{"compound": "PdSi", "space_group": "Pnma", "system": "free-standing 1.12 nm thick (100) film, 16 atomic layers, both faces Si-terminated and cut 0.97 Å above the next Pd layer, 300 K, current along [010]", "method": "DFT-r2SCAN", "remark": "not checked against measurements", "ballistic conductance per width [G₀/nm]": 6.04, "ballistic conductance per cross-sectional area [×10¹⁵ S/m²]": 0.418, "ratio to the bulk's ballistic conductance per area": 0.851, "ratio to the bulk's conductivity (at the same constant relaxation time)": 0.618}